DFT results

Within transition-state theory on r2SCAN+rVV10, HfCl4 adsorbed on a full inhibitor layer of trimethoxy(propyl)silane (bound by Si(nPr)(OMe)3 → SiC5H13O2* + CH2O* + ½ H2; 2.0 per nm²) on clean molybdenum (110) surface (10 Pa gas pressure, 1.54 nm² cell) (remark: not checked against measurements; it binds more strongly between the inhibitors; with estimated vibrations) is found to have a log10 of the equilibrium fractional coverage by the intact molecule at 250 °C, ignoring reactions of -8.7.
Within hybrid DFT (HSE06), the H_i–Si_N pair in beta-Si3N4 [P63/m, No. 176] (ground-state configuration in each charge state) (remark: the pair may not be bound; not checked against measurements) is found to have a ΔE^f (q = -2, EF = Ev, hydrostatic, ΔV/V0 = -1.5%) of 280 meV, a ΔE^f (q = -2, EF = Ev, hydrostatic, ΔV/V0 = +1.5%) of -298 meV, a strain-induced shift in formation energy under -2% in-plane biaxial strain on (001), q = -2, EF = E_VBM of 293 meV, a strain-induced shift in formation energy under +2% in-plane biaxial strain on (001), q = -2, EF = E_VBM of -429 meV, an E_form(ε = -1%) − E_form(ε = 0), uniaxial σ ∥ [100], q = -2, EF = EV, lowest-energy orientation of -158 meV and an E_form(ε = +1%) − E_form(ε = 0), uniaxial σ ∥ [100], q = -2, EF = EV, lowest-energy orientation of -219 meV.
F on O's site next to Mg on Si's site in alpha-quartz SiO2 [P3221] (charge 0, spin 1/2, about C1 symmetry, nucleus: O with 1 Si at 1.56 Å and 1 Mg at 1.82 Å, 3.16 Å from the atom with the most spin) was studied in r2SCAN on HSE06 geometries (remark: HSE06, which gave the structure, may spread the hole too far; in a test radical the isotropic part was over 25% off the all-electron value), where its isotropic part of the ¹⁷O hyperfine tensor equals -8.38 MHz and its ¹⁷O dipolar hyperfine coupling T (A∥ = a_iso + 2T) equals -14.0 MHz.
Within PBEsol ΔSCF on HSE06 geometries, an O atom (bonded to 2 Hf at 2.04 to 2.05 Å and 1 La at 2.29 Å; bonded to the added La; 2.0 Å into the monoclinic HfO2 from the interface) at an O vacancy with 2 La in place of 2 Hf beside it (charge -1; spin moment 1 μB; 0.9 Å into the monoclinic HfO2 from the interface) in a stack of monoclinic HfO2(001) slab supported on non-crystalline SiO2 (remark: atoms' shifts narrowly missed their lab check; one small model of the interface; includes a wider rearrangement of the stack) is found to have an initial-state part of the defect-induced O 1s BE shift (same atom, with vs. without the defect) of -0.32 eV and an O 1s ΔBE, final-state part (with defect minus without, same atom) of -0.09 eV.
B segregating to the (21-31) twin boundary of hexagonal close-packed Ru (one impurity atom per 0.93 nm²) was studied in DFT (r2SCAN) (remark: only its sign was checked against measurements; the host has moments that may be an artifact), where its change in Griffith work of interfacial separation per solute atom (Rice-Wang, negative if embrittling), solute kept at the site where cleavage finds it equals 0.47 eV and its ΔW_sep (solute at its as-cleaved surface site) equals 0.08 J/m^2.
O-deficient, Tb-doped monoclinic HfO2 (P21/c), 12.5% of cation sites holding Tb and 3.12% of O sites empty for charge neutrality (stress-free, Hf28Tb4O62 SQS supercell, one configuration) was studied in hybrid DFT (HSE06), where its ⟨ε^S⟩, static relative permittivity equals 17.0, its smallest principal component of the clamped static dielectric tensor equals 14.9, its middle eigenvalue of the static dielectric tensor at fixed strain equals 17.3 and its largest principal low-frequency dielectric constant, clamped (fixed strain) equals 18.8.
An In atom (bonded to 6 O; to 5 O without the defect; 2.63 Å from the defect) at interstitial H (charge -1; as a hydroxyl; nearest metals Zn at 2.3 Å, Zn at 2.4 Å, Ga at 2.5 Å, Ga at 2.6 Å and In at 2.6 Å) in amorphous InGaZnO_x (In/Ga/Zn molar ratio 3/1/1) was studied in LAK on r2SCAN geometries (remark: such values missed their lab check, which had only other elements; a learned potential made the glass; it may ionize in a larger cell; metals trap two of the electrons, and in HSE06 such forms are almost never as stable as charge +1), where its ¹¹⁵In C_Q equals 175 MHz.
the gas-phase dissociative electron attachment e⁻ + Sn(OH)(OiPr) → Sn(OH) + OiPr⁻ was studied in B2GP-PLYP-D3(BJ)//ωB97X-D3(BJ) (remark: not checked against measurements), where its reaction threshold energy from thermochemistry at 0 K equals 1.90 eV.